We ran DFT-r2SCAN on a neutral S interstitial in RaHfS3 in Amm2 (30-atom cell, from the pure elements) (remark: doubtful: it includes the strain energy of another functional's geometry) and found that its energy of formation is 3.83 eV.
We ran DFT-PBEsol on a neutral Te vacancy (next to 3 W) in W3MoS6Te2 in P3m1 (36-atom cell, from the pure elements) (remark: doubtful: it includes the strain energy of another functional's geometry) and found that its energy of formation is 1.30 eV.
When a neutral Ga vacancy defect (site 6 of 8) in triclinic ordered GaAs0.375Sb0.625 in P1 (32-atom supercell, elemental reference states) is calculated with DFT-r2SCAN, the energy of formation is 2.72 eV.
When a neutral As vacancy defect in trigonal FeNb6As2 in P31m (27-atom supercell, elemental reference states) is calculated with MACE-MPA-0 (machine-learned potential), the energy of formation is 3.32 eV.
We ran DFT-PBEsol on a neutral C vacancy defect (site 1 of 3) in rhombohedral Ti3ZrC3N in R3m (32-atom supercell, elemental reference states) and found that its energy of formation is 1.15 eV.
When a neutral Cu interstitial in In4GaAlN6 in R3 (24-atom cell, from the pure elements) is calculated with r2SCAN+D3(BJ), the energy of formation is 3.79 eV.
We ran DFT-r2SCAN on neutral interstitial Zr in trigonal ordered Hf1.5Zr0.5N in P-3m1 (36-atom supercell, elemental reference states) and found that its energy of formation is 6.34 eV.
We ran DFT-r2SCAN on a neutral P vacancy defect (site 4 of 4) in triclinic AlGa2P2As in P1 (24-atom supercell, elemental reference states) and found that its energy of formation is 3.67 eV.
When a neutral Ga-on-As antisite (site 2 of 3) in In4Ga2As3Sb3 in Pm (24-atom cell, from the pure elements) is calculated with DFT-PBEsol, the energy of formation is 1.11 eV.
When neutral interstitial Al in monoclinic Ta2AlLaO8 in Cm (24-atom supercell, elemental reference states) is calculated with DFT-HSE06 (remark: doubtful: it includes the strain energy of another functional's geometry), the energy of formation is 1.81 eV.
When a neutral Zr-on-Pd antisite in cubic PdPtZr6 in Pm-3 (32-atom supercell, elemental reference states) is calculated with DFT-HSE06 (remark: doubtful: it includes the strain energy of another functional's geometry), the energy of formation is 2.50 eV.
When a neutral Nb vacancy in Nb6NiAu in Pm-3 (32-atom cell, from the pure elements) is calculated with DFT-PBEsol, the energy of formation is 2.29 eV.
We ran DFT-PBEsol on a neutral Cu vacancy defect (site 1 of 5) in orthorhombic Cu10HfY in Pmmm (24-atom supercell, elemental reference states) and found that its energy of formation is 0.98 eV.
We ran DFT (LDA) on a neutral Zn vacancy defect (site 2 of 5) in trigonal ordered Mg0.25Cd0.125Zn0.625O in P3m1 (64-atom supercell, elemental reference states) (remark: doubtful: it includes the strain energy of another functional's geometry) and found that its energy of formation is 6.06 eV.
We ran mBEEF on a neutral Pt vacancy defect (site 5 of 5) in tetragonal BiPt12Mg3 in P4/mmm (32-atom supercell, elemental reference states) (remark: doubtful: it includes the strain energy of another functional's geometry) and found that its energy of formation is 0.78 eV.
When a neutral Tl vacancy in Tl3TaS3Se in R3m (32-atom cell, from the pure elements) is calculated with DFT-PBEsol, the energy of formation is 1.69 eV.